DFT results

## PbCoMgLi (No. 216)
PBEsol+DMFT results
maximum long-time d-shell magnetic moment in the paramagnetic phase: 0.373 μ_B
largest unscreened (instantaneous) d-shell local moment: 1.363 μ_B
quasiparticle mass renormalisation: 1.595

## Co2Ca2SiN (No. 71), biaxially strained by -1.5% in the (010) plane, cell otherwise fixed
PBEsol+DMFT results
maximum long-time d-shell magnetic moment in the paramagnetic phase: 0.203 μ_B
largest unscreened (instantaneous) d-shell local moment: 1.396 μ_B
quasiparticle mass renormalisation: 1.409

## Ni4Rh3PdAs2P2 (No. 38)
PBEsol+DMFT results
maximum long-time d-shell magnetic moment in the paramagnetic phase: 0.045 μ_B
largest unscreened (instantaneous) d-shell local moment: 1.208 μ_B
quasiparticle mass renormalisation: 1.166

## Ti2CoCu (P4/mmm)
PBEsol+DMFT results
maximum long-time d-shell magnetic moment in the paramagnetic phase: 0.433 μ_B
largest unscreened (instantaneous) d-shell local moment: 1.658 μ_B
quasiparticle mass renormalisation: 1.387

## AlNiPdHf (No. 164)
PBEsol+DMFT results
maximum long-time d-shell magnetic moment in the paramagnetic phase: 0.024 μ_B
largest unscreened (instantaneous) d-shell local moment: 1.023 μ_B
quasiparticle mass renormalisation: 1.050

## Co2Fe2Si (No. 166)
PBEsol+DMFT results
maximum long-time d-shell magnetic moment in the paramagnetic phase: 1.948 μ_B
largest unscreened (instantaneous) d-shell local moment: 2.376 μ_B

## Sn3VSe3Te5 (P3m1)
PBEsol+DMFT results
maximum long-time d-shell magnetic moment in the paramagnetic phase: 1.748 μ_B
largest unscreened (instantaneous) d-shell local moment: 2.426 μ_B
quasiparticle mass renormalisation: 2.350

## CuS (No. 186)
PBEsol+DMFT results
maximum long-time d-shell magnetic moment in the paramagnetic phase: 0.027 μ_B
largest unscreened (instantaneous) d-shell local moment: 0.553 μ_B
quasiparticle mass renormalisation: 1.040

## Fe2Ca3O5Br2 (No. 139), (001) in-plane biaxial strain of -1.5%
PBEsol+DMFT results
maximum long-time d-shell magnetic moment in the paramagnetic phase: 4.577 μ_B
largest unscreened (instantaneous) d-shell local moment: 4.615 μ_B

## SnAl5Pd3Ru3 (No. 35), (001) in-plane biaxial strain of -0.5%
PBEsol+DMFT results
maximum long-time d-shell magnetic moment in the paramagnetic phase: 0.038 μ_B
largest unscreened (instantaneous) d-shell local moment: 1.367 μ_B
quasiparticle mass renormalisation: 1.049

## AlB2-type CrB2 (P6/mmm)
PBEsol+DMFT results
maximum long-time d-shell magnetic moment in the paramagnetic phase: 0.824 μ_B
largest unscreened (instantaneous) d-shell local moment: 2.035 μ_B
quasiparticle mass renormalisation: 2.000

## Ni2LaN4 (No. 88)
PBEsol+DMFT results
maximum long-time d-shell magnetic moment in the paramagnetic phase: 0.043 μ_B
largest unscreened (instantaneous) d-shell local moment: 1.081 μ_B
quasiparticle mass renormalisation: 1.051

## NiZr3 (No. 223)
PBEsol+DMFT results
maximum long-time d-shell magnetic moment in the paramagnetic phase: 0.071 μ_B
largest unscreened (instantaneous) d-shell local moment: 1.074 μ_B
quasiparticle mass renormalisation: 1.065

## FeMn3Pt4 (No. 139)
PBEsol+DMFT results
remark: not the ground state
maximum long-time d-shell magnetic moment in the paramagnetic phase: 3.787 μ_B
largest unscreened (instantaneous) d-shell local moment: 3.911 μ_B

## Ga2NiCo2AuFe2 (No. 115)
PBEsol+DMFT results
maximum long-time d-shell magnetic moment in the paramagnetic phase: 2.360 μ_B
largest unscreened (instantaneous) d-shell local moment: 2.616 μ_B

## RuSe4 (No. 12)
PBEsol+DMFT results
maximum long-time d-shell magnetic moment in the paramagnetic phase: 0.044 μ_B
largest unscreened (instantaneous) d-shell local moment: 1.373 μ_B
quasiparticle mass renormalisation: 1.072